DFT results

CaCdZn2S4 [Amm2], +1.5% uniaxial strain along [100], other dimensions held
functional: DFT (PBEsol)
static εr: 9

AlGa3N4 [Pmm2]
functional: DFT (PBEsol)
static εr: 10

MgCsN3O6 [R3]
functional: DFT (r2SCAN)
static εr: 6

dolomite-type MgSrC2O6, +2% biaxial strain in the (0001) plane
functional: r2SCAN+D3(BJ)
static εr: 9

CdBe4S5 [I-4m2]
functional: DFT (PBEsol)
static εr: 8

OsSi4As4 [P1]
functional: DFT (PBEsol)
static εr: 20

AuKH2 [Immm]
functional: DFT (r2SCAN)
static εr: 11

In4SnO8 [C2/m], -0.8% uniaxial strain along [001]
functional: DFT (PBEsol)
remark: doubtful
static εr: 11